Computed values

compound, case, functional, remark, result
amorphous In-Ga mixed oxide with a molar In-to-Ga ratio of 2:1, "O atom (bonded to 3 In; 3.93 Å from the defect) at interstitial H (charge -1; as H on metal; nearest metals In at 1.8 Å, In at 2.0 Å, In at 2.1 Å, Ga at 3.2 Å and In at 3.5 Å)", HSE06 on r²SCAN geometries, such values missed their lab check; a learned potential made the glass; usually not the lowest form at this charge, electric quadrupole coupling constant C_Q of the O-17 nucleus 5.56 MHz
amorphous In-Zn oxide (In:Zn = 1:3), "O atom (bonded to 2 In and 2 Zn at 2.01 to 2.21 Å), defect-free, quenched sample 5", r²SCAN, such values missed their lab check; a learned potential made the glass, electric quadrupole coupling constant C_Q of the O-17 nucleus 1.79 MHz; asymmetry parameter of the nuclear quadrupole interaction 0.04
amorphous In-Zn mixed oxide with a molar In-to-Zn ratio of 1:2, "O atom (bonded to 2 In and 1 Zn at 1.92 to 2.08 Å), no defects, quench #5", HSE06 on r²SCAN geometries, "such values missed their lab check; a learned potential made the glass; the sign means little, as η is near 1", electric quadrupole coupling constant C_Q of the O-17 nucleus 4.66 MHz
amorphous In-Ga-Zn-O (In:Ga:Zn = 2:1:3), "O atom (neighbours Zn at 1.95 Å (which has 5 O), In at 2.08 Å (5 O), In at 2.10 Å (5 O); 2.4 Å from the defect) at interstitial H (charge -1; as H on metal; nearest metals In at 1.9 Å, In at 2.5 Å, In at 2.5 Å, Zn at 2.5 Å and Ga at 2.7 Å)", r²SCAN, such values missed their lab check; a learned potential made the glass; usually not the lowest form at this charge, electric quadrupole coupling constant C_Q of the O-17 nucleus 2.84 MHz; asymmetry parameter of the nuclear quadrupole interaction 0.74
amorphous In-Zn oxide (In:Zn = 2:1), "O atom (bonded to 3 In and 1 Zn at 1.94 to 2.30 Å), defect-free, quenched sample 3", r²SCAN, "such values missed their lab check; a learned potential made the glass; the sign means little, as η is near 1", electric quadrupole coupling constant C_Q of the O-17 nucleus 2.29 MHz; asymmetry parameter of the nuclear quadrupole interaction 0.99
amorphous Ga2O3, "O atom (bonded to 3 Ga; 3.97 Å from the defect) at interstitial H (charge -1; as H on metal; nearest metals Ga at 1.6 Å, Ga at 2.0 Å, Ga at 2.7 Å, Ga at 2.9 Å and Ga at 2.9 Å)", LAK on r²SCAN geometries, such values missed their lab check; a learned potential made the glass; usually not the lowest form at this charge, electric quadrupole coupling constant C_Q of the O-17 nucleus 5.36 MHz
amorphous In-Ga mixed oxide with a molar In-to-Ga ratio of 1:5, "O atom (bonded to 3 Ga at 1.88 to 1.92 Å), no defects, quench #7", r²SCAN, such values missed their lab check; a learned potential made the glass, electric quadrupole coupling constant C_Q of the O-17 nucleus 3.57 MHz; asymmetry parameter of the nuclear quadrupole interaction 0.85
amorphous Ga-Zn mixed oxide with a molar Ga-to-Zn ratio of 2:1, "O atom (neighbours Ga at 1.83 Å (which has 4 O), Ga at 1.84 Å (4 O), Zn at 1.94 Å (4 O); 2.24 Å from the defect) at an O vacancy holding one H (charge +1; as H on metal; the missing O was bonded to 2 Ga and 1 Zn; nearest metals Ga at 1.6 Å, Zn at 2.4 Å, Ga at 2.4 Å, Ga at 3.1 Å and Ga at 3.1 Å)", HSE06 on r²SCAN geometries, such values missed their lab check; a learned potential made the glass, electric quadrupole coupling constant C_Q of the O-17 nucleus 5.99 MHz; asymmetry parameter of the nuclear quadrupole interaction 0.47
amorphous In-Ga mixed oxide with a molar In-to-Ga ratio of 3:1, "O atom (bonded to 2 In and 2 Ga at 1.88 to 2.38 Å), no defects, quench #7", HSE06 on r²SCAN geometries, such values missed their lab check; a learned potential made the glass, electric quadrupole coupling constant C_Q of the O-17 nucleus 1.80 MHz
amorphous In-Ga mixed oxide with a molar In-to-Ga ratio of 1:1, "O atom (bonded to 2 In and 1 Ga; 3.90 Å from the defect) at an O vacancy holding one H (charge -1; as H on metal; the missing O was bonded to 2 In and 2 Ga; nearest metals Ga at 2.3 Å, In at 2.3 Å, Ga at 2.5 Å, In at 2.7 Å and Ga at 2.8 Å)", LAK on r²SCAN geometries, "such values missed their lab check; a learned potential made the glass; it may ionize in a larger cell; metals trap two of the electrons, and in HSE06 such forms are almost never as stable as charge +1", electric quadrupole coupling constant C_Q of the O-17 nucleus 5.72 MHz
amorphous Ga-Zn mixed oxide with a molar Ga-to-Zn ratio of 1:5, "O atom (bonded to 4 Zn; 3.74 Å from the defect) at interstitial H (charge +1; as a hydroxyl; nearest metals Zn at 2.3 Å, Zn at 2.5 Å, Zn at 2.5 Å, Zn at 2.6 Å and Zn at 2.7 Å)", LAK on r²SCAN geometries, such values missed their lab check; a learned potential made the glass, electric quadrupole coupling constant C_Q of the O-17 nucleus 1.63 MHz
amorphous In-Zn oxide (In:Zn = 1:5), "O atom (bonded to 4 Zn at 1.89 to 1.98 Å), defect-free, quenched sample 3", r²SCAN, such values missed their lab check; a learned potential made the glass, electric quadrupole coupling constant C_Q of the O-17 nucleus -1.25 MHz; asymmetry parameter of the nuclear quadrupole interaction 0.43
amorphous In-Ga-Zn oxide (In:Ga:Zn = 1:1:2), "O atom (bonded to 2 Ga and 1 Zn at 1.85 to 2.06 Å), defect-free, quenched sample 7", r²SCAN, such values missed their lab check; a learned potential made the glass, electric quadrupole coupling constant C_Q of the O-17 nucleus 4.39 MHz; asymmetry parameter of the nuclear quadrupole interaction 0.72
amorphous In-Ga-Zn oxide (In:Ga:Zn = 1:4:1), "O atom (bonded to 2 In and 1 Ga at 1.85 to 2.14 Å), defect-free, quenched sample 5", r²SCAN, "such values missed their lab check; a learned potential made the glass; the sign means little, as η is near 1", electric quadrupole coupling constant C_Q of the O-17 nucleus 5.24 MHz; asymmetry parameter of the nuclear quadrupole interaction 0.96
amorphous In-Ga mixed oxide with a molar In-to-Ga ratio of 1:2, "O atom (bonded to 3 Ga at 1.85 to 1.94 Å), no defects, quench #7", HSE06 on r²SCAN geometries, such values missed their lab check; a learned potential made the glass, electric quadrupole coupling constant C_Q of the O-17 nucleus 6.31 MHz
amorphous Ga-Zn oxide (Ga:Zn = 1:2), "O atom (bonded to 4 Zn; 3.03 Å from the defect) at interstitial H (charge -1; as H on metal; nearest metals Zn at 1.7 Å, Ga at 1.7 Å, Zn at 2.7 Å, Zn at 3.0 Å and Zn at 3.1 Å)", HSE06 on r²SCAN geometries, such values missed their lab check; a learned potential made the glass; usually not the lowest form at this charge, electric quadrupole coupling constant C_Q of the O-17 nucleus 4.62 MHz
amorphous InGaZnO4 quenched at 3 K/ps, "O atom (bonded to 2 In, 1 Ga and 1 Zn; 3.85 Å from the defect) at an O vacancy with one H 2.4 Å away (charge -1; as H on metal; the missing O was bonded to 2 Ga and 1 Zn; the metals nearest to the vacant site are Zn at 1.4 Å, Ga at 1.4 Å, Ga at 2.0 Å, Zn at 3.4 Å and Zn at 3.7 Å)", LAK on r²SCAN geometries, "such values missed their lab check; a learned potential made the glass; it may ionize in a larger cell; metals trap two of the electrons, and in HSE06 such forms are almost never as stable as charge +1", electric quadrupole coupling constant C_Q of the O-17 nucleus 1.55 MHz
amorphous In-Ga-Zn-O (In:Ga:Zn = 2:3:1), "O atom (bonded to 1 In, 1 Ga and 1 Zn; 3.25 Å from the defect) at an O vacancy with one H 2.6 Å away (charge -1; as H on metal; the missing O was bonded to 3 In; the metals nearest to the vacant site are In at 1.5 Å, In at 2.0 Å, In at 2.3 Å, Ga at 3.1 Å and Zn at 3.2 Å)", LAK on r²SCAN geometries, "such values missed their lab check; a learned potential made the glass; metals trap two of the electrons, and in HSE06 such forms are almost never as stable as charge +1", electric quadrupole coupling constant C_Q of the O-17 nucleus 5.28 MHz
amorphous In-Ga-Zn-O (In:Ga:Zn = 3:2:1), "O atom (bonded to 2 In and 1 Ga at 1.90 to 2.15 Å), no defects, quench #3", HSE06 on r²SCAN geometries, such values missed their lab check; a learned potential made the glass, electric quadrupole coupling constant C_Q of the O-17 nucleus 3.84 MHz
amorphous-phase In2O3, "O atom (bonded to 4 In; 3.91 Å from the defect) at an O vacancy holding two H (charge 0; as two H on metals; the missing O was bonded to 3 In; nearest metals In at 2.2 Å, In at 2.3 Å, In at 2.4 Å, In at 3.2 Å and In at 3.2 Å)", r²SCAN, such values missed their lab check; a learned potential made the glass, electric quadrupole coupling constant C_Q of the O-17 nucleus -1.90 MHz; asymmetry parameter of the nuclear quadrupole interaction 0.38
amorphous Ga-Zn mixed oxide with a molar Ga-to-Zn ratio of 5:1, "O atom (bonded to 2 Ga and 1 Zn at 1.87 to 1.92 Å), no defects, quench #4", HSE06 on r²SCAN geometries, such values missed their lab check; a learned potential made the glass, electric quadrupole coupling constant C_Q of the O-17 nucleus 5.48 MHz
amorphous In-Ga-Zn-O (In:Ga:Zn = 3:1:1), "O atom (bonded to 3 In and 1 Zn; 2.76 Å from the defect) at an O vacancy (charge +2; the missing O was bonded to 3 In; nearest metals In at 2.2 Å, In at 2.5 Å, In at 3.1 Å, Ga at 3.5 Å and In at 3.5 Å)", LAK on r²SCAN geometries, such values missed their lab check; a learned potential made the glass, electric quadrupole coupling constant C_Q of the O-17 nucleus 3.36 MHz
amorphous In-Ga-Zn oxide (In:Ga:Zn = 5:1:3), "O atom (bonded to 2 In and 2 Zn; 3.97 Å from the defect) at interstitial H (charge +1; as a hydroxyl; nearest metals Zn at 2.6 Å, In at 2.6 Å, In at 2.7 Å, In at 2.7 Å and In at 2.8 Å)", r²SCAN, such values missed their lab check; a learned potential made the glass, electric quadrupole coupling constant C_Q of the O-17 nucleus 2.56 MHz; asymmetry parameter of the nuclear quadrupole interaction 0.76
amorphous Ga-Zn mixed oxide with a molar Ga-to-Zn ratio of 1:1, "O atom (neighbours Ga at 1.83 Å (which has 4 O), Ga at 1.84 Å (4 O), Zn at 2.08 Å (4 O); 2.72 Å from the defect) at interstitial H (charge -1; as H on metal; nearest metals Zn at 1.7 Å, Zn at 1.8 Å, Ga at 3.0 Å, Ga at 3.1 Å and Ga at 3.1 Å)", HSE06 on r²SCAN geometries, such values missed their lab check; a learned potential made the glass; usually not the lowest form at this charge, electric quadrupole coupling constant C_Q of the O-17 nucleus 5.18 MHz; asymmetry parameter of the nuclear quadrupole interaction 0.61